Computed values

Q: What does r2SCAN+SOC give for a neutral Zn vacancy in ScZnGa5 (P4/mmm) (28-atom cell, from the pure elements) (remark: doubtful: it includes the strain energy of another functional's geometry)?
A: The E_form is -0.5 eV.

Task: estimate the r2SCAN+D3(BJ) result for the point defect Hᵢ (q = 0) in TcSrO₃ (Imma) (30-atom cell, chemical potentials of the pure elements).
Answer: E_form 1.2 eV

Q: What does r2SCAN-L give for a neutral In-on-Se antisite (3-fold site) in Ir4InSe8 (I-4m2) (26-atom cell, from the pure elements) (remark: doubtful: it includes the strain energy of another functional's geometry)?
A: The E_form is 0.9 eV.

Task: estimate the r²SCAN result for a neutral N-on-C antisite in Cs2LiCoC6N6 (Fm-3m) (32-atom cell, from the pure elements).
Answer: E_form 0.3 eV

Q: What does r2SCAN+rVV10 give for the point defect V_Ge (q = 0) in NiYGe (Pnma) (24-atom cell, chemical potentials of the pure elements)?
A: The E_form is 3.1 eV.

Q: What does r²SCAN give for the point defect Cᵢ (q = 0) in AuPt₃ (R3̄m) (supercell of 36 atoms, under platinum-rich conditions)?
A: The E_form is 1.7 eV.

Q: What does GGA-PBEsol give for the point defect V_Co (q = 0) in CoWTi₂ (P4/mmm) (32-atom cell, chemical potentials of the pure elements)?
A: The E_form is 2.0 eV.

Task: estimate the GGA-PBEsol result for the point defect Mgᵢ (q = 0) in AuIr₂La₃Mg₃ (P31m) (27-atom cell, chemical potentials of the pure elements).
Answer: E_form 2.6 eV